With DFT-PBEsol, we obtain for Heusler Cu2CoSn (remark: not the ground state) an electronic density of states near the Fermi level (within about 0.2 eV) of 0.787 states/eV per atom, an average band velocity magnitude at E_F of 3.833 10⁵ m/s, an electron spin polarization in an energy window around E_F of -43.90 % and a largest single-site spin moment (m_max) of 0.856 Bohr magnetons.
With DFT-PBE, we obtain for HfPd5 (F-43m) an electronic density of states near the Fermi level (within about 0.2 eV) of 0.711 states/eV per atom.
Calculations on rhombohedral BiSbTe3 (R3m) (P = 6 GPa) with WC (remark: doubtful: the k-mesh, or the interpolation on it, may be too coarse) yield an electronic density of states near the Fermi level (within about 0.2 eV) of 0.357 states/eV per atom.
Calculations on L12 Mg3In (Pm-3m) with DFT-PBEsol yield an electronic density of states near the Fermi level (within about 0.2 eV) of 0.410 states/eV per atom.
With DFT-r2SCAN, we obtain for orthorhombic NbMoRuCo (Pmmm) ((100) plane strained biaxially by -0.5%) an electronic density of states near the Fermi level (within about 0.2 eV) of 1.018 states/eV per atom and an average band velocity magnitude at E_F of 4.707 10⁵ m/s.
Calculations on orthorhombic ZrTaSi4 (F222) with PBE+rVV10L yield an electronic density of states near the Fermi level (within about 0.2 eV) of 0.219 states/eV per atom.
With TPSS, we obtain for tetragonal Co4NiAl5 (P4/m) (ε_biax = -3.6% in the (001) plane, all other strains zero) an electronic density of states near the Fermi level (within about 0.2 eV) of 0.455 states/eV per atom, an electron spin polarization in an energy window around E_F of 38.35 % and a largest single-site spin moment (m_max) of 0.288 Bohr magnetons.
With RPBE, we obtain for Li2AuGe (F-43m) (+1.6% uniaxial strain along [001], other dimensions held) an electronic density of states near the Fermi level (within about 0.2 eV) of 0.259 states/eV per atom and an average band velocity magnitude at E_F of 9.638 10⁵ m/s.
With DFT-r2SCAN, we obtain for hexagonal IrRhCu6 (P-6m2) an electronic density of states near the Fermi level (within about 0.2 eV) of 0.821 states/eV per atom.
With SCAN, we obtain for CoRu2Si6 (Immm) an electronic density of states near the Fermi level (within about 0.2 eV) of 0.290 states/eV per atom.
With PBE+D3(BJ), we obtain for trigonal ordered PtTeSe0.5S0.5 (P3m1) an electronic density of states near the Fermi level (within about 0.2 eV) of 0.302 states/eV per atom, a direction-averaged Drude plasma frequency of 3.477 eV, an ab-plane unscreened plasma frequency of 3.671 eV, a ħω_p,c of 3.053 eV, an orientationally averaged ρλ figure of merit of 23.70 10⁻¹⁶ Ω m² and an ab-plane ρ × λ of 22.23 10⁻¹⁶ Ω m².
With DFT-PBE, we obtain for Ga4NP2As (R3m) an electronic density of states near the Fermi level (within about 0.2 eV) of 0.061 states/eV per atom.
With rev-vdW-DF2, we obtain for hexagonal VReS4 (P-6m2) (P = 2 GPa) an electronic density of states near the Fermi level (within about 0.2 eV) of 0.901 states/eV per atom.
With LDA+U, we obtain for tetragonal SnNiPF (P4/mmm) an electronic density of states near the Fermi level (within about 0.2 eV) of 0.129 states/eV per atom, an electron spin polarization in an energy window around E_F of -4.58 % and a largest single-site spin moment (m_max) of 0.943 Bohr magnetons.
With LAK, we obtain for IrPtGeSi (Pm) (+3% biaxial strain in the (001) plane, other dimensions held) an electronic density of states near the Fermi level (within about 0.2 eV) of 0.157 states/eV per atom.
Calculations on LuLaTe6 (Amm2) (+1.2% uniaxial strain along [100]) with vdW-DF-C09 yield an electronic density of states near the Fermi level (within about 0.2 eV) of 0.257 states/eV per atom.
Calculations on trigonal RuMo2Si6 (P-3m1) (P = 6 GPa) with WC yield an electronic density of states near the Fermi level (within about 0.2 eV) of 0.532 states/eV per atom.
Calculations on TaIr2Ag (Fm-3m) with RPBE (remark: doubtful) yield an electronic density of states near the Fermi level (within about 0.2 eV) of 0.237 states/eV per atom.
With DFT-PBE, we obtain for orthorhombic TiVSi4 (F222) ((100) plane strained biaxially by -3.6%) an electronic density of states near the Fermi level (within about 0.2 eV) of 0.281 states/eV per atom, a strain energy of 47.60 meV per atom and a mean in-plane stress σ_∥ (positive = tensile) of -16.83 GPa.
Calculations on cubic HfCoSi (F-43m) ((110) plane strained biaxially by -1.5%) with DFT (LDA) yield an electronic density of states near the Fermi level (within about 0.2 eV) of 1.689 states/eV per atom, an average band velocity magnitude at E_F of 1.622 10⁵ m/s, an electron spin polarization in an energy window around E_F of -9.15 % and a largest single-site spin moment (m_max) of 0.234 Bohr magnetons.
Calculations on orthorhombic ordered W0.6Mo0.4 (Fmmm) ((100) plane strained biaxially by -2.4%) with DFT (LDA) yield an electronic density of states near the Fermi level (within about 0.2 eV) of 0.522 states/eV per atom.
With DFT-PBE, we obtain for tetragonal ZrSi4Ge5 (I-4m2) an electronic density of states near the Fermi level (within about 0.2 eV) of 0.264 states/eV per atom.
Calculations on trigonal NbSbBr (P3m1) ((0001) plane strained biaxially by +0.5%) with r²SCAN+rVV10 yield an electronic density of states near the Fermi level (within about 0.2 eV) of 0.663 states/eV per atom and an average band velocity magnitude at E_F of 3.671 10⁵ m/s.
With DFT-PBEsol, we obtain for hexagonal NbMoPt6 (P-6m2) (+2% [0001] uniaxial strain, lateral dimensions fixed) an electronic density of states near the Fermi level (within about 0.2 eV) of 0.564 states/eV per atom, a strain energy of 7.861 meV per atom and an axial stress under uniaxial loading (tensile positive) of 8.468 GPa.
With WC, we obtain for a 2D sheet of TaAsCl (+0.8% uniaxial strain along the shortest lattice vector) (remark: doubtful: the cells may differ in a second way, such as a distortion that only some of them made, so their differences needn't come from the stated change) an electronic density of states near the Fermi level (within about 0.2 eV) of 0.446 states/eV per atom.
Calculations on a sheet of GeZrBi2Br2 with vdW-DF-cx (remark: doubtful) yield an electronic density of states near the Fermi level (within about 0.2 eV) of 0.536 states/eV per atom.
With DFT-PBE, we obtain for Ni6Ge2P (P-62m) (at 2 GPa) an electronic density of states near the Fermi level (within about 0.2 eV) of 0.222 states/eV per atom.
Calculations on tetragonal Sr2CoVO6 (P4/mmm) (P = 8 GPa) with DFT-PBEsol yield an electronic density of states near the Fermi level (within about 0.2 eV) of 0.401 states/eV per atom and an electron spin polarization in an energy window around E_F of -61.80 %.
With DFT-PBE, we obtain for rhombohedral Cd3Ga (R-3m) an electronic density of states near the Fermi level (within about 0.2 eV) of 0.359 states/eV per atom and an average band velocity magnitude at E_F of 9.300 10⁵ m/s.
With revTPSS, we obtain for orthorhombic PdAuPb8 (C222) (remark: doubtful) an electronic density of states near the Fermi level (within about 0.2 eV) of 0.549 states/eV per atom.
Calculations on a sheet of TaWSe4 with DFT-PBE yield an electronic density of states near the Fermi level (within about 0.2 eV) of 0.535 states/eV per atom.
With DFT-r2SCAN, we obtain for LaTiO2S (P4/mmm) (at 4 GPa) an electronic density of states near the Fermi level (within about 0.2 eV) of 0.359 states/eV per atom.